Formula & Space group & System & Theory & Calculated bandgap energy [eV] \\
\hline
Al1 As1 In2 P2 & #8 & -1% uniaxial strain along [010] & DFT-LDA & 0.96 \\
IrNi3Si8 & Cmmm & - & SCAN & 0.00 \\